Calculated properties

hybrid DFT (HSE06) gives Si_Al in wurtzite aluminum nitride (P6₃mc) (charge +1) a silicon–nitrogen distance for the 4 closest nitrogen neighbors of 1.78 Å and a force constant k of the Si–N stretch (4 nearest N atoms) of 11.8 eV/Å².